DFT results

DFT-r2SCAN run on Ba2Pt6GaB (R-3m) finished: DOS at the Fermi level = 0.39 per eV per atom